{"compound": "V6Mo", "space_group": "C2/m", "system": "(100) surface, 8.9 Å film", "method": "r2SCAN+SOC", "density of states within about 0.2 eV of the Fermi level [states/eV per atom]": 1.314}
{"compound": "B2 thorium monoselenide(110) surface", "system": "20.4 Å slab", "method": "r2SCAN+SOC", "density of states within about 0.2 eV of the Fermi level [states/eV per atom]": 0.751}
{"compound": "monoclinic magnesium boride (Mg2B)", "space_group": "C2/m", "method": "HSE06", "density of states within about 0.2 eV of the Fermi level [states/eV per atom]": 0.267}
{"compound": "MgNi2In4", "space_group": "R-3m", "system": "(11-20) surface, 10.7 Å film", "method": "WC", "density of states within about 0.2 eV of the Fermi level [states/eV per atom]": 0.520}
{"compound": "orthorhombic zirconium zinc nitride (Zr2ZnN)", "space_group": "Cmcm", "method": "PBEsol", "density of states within about 0.2 eV of the Fermi level [states/eV per atom]": 0.494}
{"compound": "orthorhombic Ti-W-Ag-Al compound TiW2AgAl5", "space_group": "Fmm2", "method": "SG4", "density of states within about 0.2 eV of the Fermi level [states/eV per atom]": 0.748}
{"compound": "SrIr2In2", "space_group": "P4/nmm", "method": "TASK", "density of states within about 0.2 eV of the Fermi level [states/eV per atom]": 0.354}
{"compound": "tetragonal Sc-Ni-Al compound ScNi5Al4(110) surface", "space_group": "P4/mmm", "system": "4.1 Å slab", "method": "r2SCAN", "remark": "doubtful", "density of states within about 0.2 eV of the Fermi level [states/eV per atom]": 0.533}
{"compound": "IrNi5", "space_group": "P-62m", "system": "(10-10) surface, 15.0 Å film", "method": "HSE03", "density of states within about 0.2 eV of the Fermi level [states/eV per atom]": 0.254, "spin polarisation near the Fermi level [%]": -14.20, "largest spin moment on one atom [μB]": 1.238}
{"compound": "tetragonal Ti-W-Co compound Ti5WCo4(110) surface", "space_group": "P4/mmm", "system": "8.5 Å slab", "method": "r2SCAN+rVV10", "density of states within about 0.2 eV of the Fermi level [states/eV per atom]": 0.841}
{"compound": "monoclinic yttrium copper phosphide (YCu3P2)", "space_group": "C2/m", "system": "(001) slab, 12.7 Å slab", "method": "HSEsol", "density of states within about 0.2 eV of the Fermi level [states/eV per atom]": 0.139}
{"compound": "hexagonal yttrium silver aluminum germanide (Y3AgAl3Ge2)", "space_group": "P-62m", "method": "vdW-DF-cx", "density of states within about 0.2 eV of the Fermi level [states/eV per atom]": 0.449}